Calculated properties

Within DFT-HSE06, Ga on Al's site next to S on N's site in wurtzite AlN (P63mc) (charge 0, spin 1/2, about Cs symmetry, nucleus: Al with 4 N at 1.87 to 1.90 Å, 4.93 Å from the atom with the most spin, mean of 2 alike) (remark: the isotropic part lacks core polarization) is found to have a ²⁷Al Fermi contact coupling A_iso of 31.8 MHz and a ²⁷Al anisotropic hyperfine constant b (A∥ = a + 2b) of 1.28 MHz.